With ωB97M-V/C-PCM//B3LYP-D4, we obtain for Si-Si bond cleavage in SiH₂(SiH₃)-SiH₃ (a cluster model of silicon) by OH⁻ in aqueous solution (1 M etchant, 6 more waters treated explicitly, associative channel) (remark: this method missed its lab check) a Gibbs energy of the reactant complex relative to the separated reactants (25 °C) of 34.4 kJ/mol, a Gibbs energy of the first transition state relative to the separated reactants (Si-O forms, 25 °C) of 46.0 kJ/mol, a Gibbs energy of the first intermediate relative to the separated reactants (adduct, 25 °C) of 33.3 kJ/mol, a Gibbs energy of the second transition state relative to the separated reactants (Si-Si breaks, 25 °C) of 57.8 kJ/mol, a Gibbs energy of the second intermediate relative to the separated reactants (with the bond broken and a new group on the center, 25 °C) of 36.2 kJ/mol and a Gibbs energy of the third transition state relative to the separated reactants (H transfer, 25 °C) of 37.0 kJ/mol.